Simulation summary

At the rSCAN level, K3SiH7 (P4/mbm) shows a computed band gap of 3.39 eV.